DFT results

We ran PBE0-D3(BJ)//ωB97X-D3(BJ) on gas-phase CO⁺ formation via e⁻ + Ru(C<sub>4</sub>H<sub>6</sub>)(CO)<sub>2</sub> → Ru(C<sub>4</sub>H<sub>6</sub>)(CO) + CO⁺ + 2e⁻ (ligand: butadiene) (remark: not checked against measurements) and found that its 0 K thermochemical limit for the reaction is 15.97 eV.
We ran PBE0-D3(BJ)//ωB97X-D3(BJ) on the Cl-loss channel forming Mo(NH<sub>2</sub>)⁻ in DEA to gaseous MoCl(NH<sub>2</sub>) (remark: not checked against measurements) and found that its 0 K thermochemical limit for the reaction is 4.02 eV.
When the gas-phase dissociative electron attachment e⁻ + AlEt3 → AlEt2 + C2H5⁻ is calculated with r2SCAN-D4//ωB97X-D3(BJ) (remark: not checked against measurements), the 0 K thermochemical limit for the reaction is 3.40 eV.
We ran r2SCAN-D4//ωB97X-D3(BJ) on the gas-phase dissociative electron attachment e⁻ + Ni(EtCp)2 → Ni(EtCp) + EtCp⁻ (remark: not checked against measurements) and found that its 0 K thermochemical limit for the reaction is 2.24 eV.
We ran r2SCAN-D4//ωB97X-D3(BJ) on the gas-phase DEA reaction OsF<sub>3</sub> + e⁻ → OsF<sub>2</sub> + F⁻ (remark: not checked against measurements) and found that its 0 K thermochemical limit for the reaction is 0.85 eV.
When the gas-phase ion-pair formation e⁻ + 1,4-C6H4F2 → C6H4F⁺ (SMILES Fc1cc[c]cc1) + F⁻ + e⁻ (parent molecule: 1,4-difluorobenzene) is calculated with CCSD(T)//ωB97X-D3(BJ) (remark: not checked against measurements), the 0 K thermochemical limit for the reaction is 10.65 eV.
We ran r2SCAN-D4//ωB97X-D3(BJ) on the gas-phase dissociative electron attachment e⁻ + Zn(NMe2) → Zn + NMe2⁻ (remark: not checked against measurements) and found that its 0 K thermochemical limit for the reaction is 0.03 eV.
When the gas-phase dissociative ionization e⁻ + SnMe(OH) → SnMe⁺ + OH + 2 e⁻ is calculated with CCSD(T)//ωB97X-D3(BJ) (remark: not checked against measurements), the 0 K thermochemical limit for the reaction is 10.75 eV.
We ran ωB97M-V//ωB97X-D3(BJ) on the gas-phase dissociative ionization e⁻ + SiMe3Br → SiMe3 + Br⁺ + 2 e⁻ (remark: not checked against measurements) and found that its 0 K thermochemical limit for the reaction is 16.06 eV.
We ran r2SCAN-D4//ωB97X-D3(BJ) on gas-phase CO⁺ formation via e⁻ + RuI(CO)<sub>2</sub> → RuI(CO) + CO⁺ + 2e⁻ (remark: not checked against measurements; a ground state's spin is unsure) and found that its 0 K thermochemical limit for the reaction is 16.37 eV.
When the gas-phase DEA reaction CrBr<sub>2</sub> + e⁻ → CrBr + Br⁻ is calculated with B2GP-PLYP-D3(BJ)//ωB97X-D3(BJ) (remark: not checked against measurements), the 0 K thermochemical limit for the reaction is -0.13 eV.
We ran B2GP-PLYP-D3(BJ)//ωB97X-D3(BJ) on Cl⁻ formation from gaseous In(SiCl<sub>3</sub>)Cl<sub>2</sub> by electron-induced ion-pair dissociation, leaving In(SiCl<sub>3</sub>)Cl⁺ (remark: not checked against measurements) and found that its 0 K thermochemical limit for the reaction is 7.27 eV.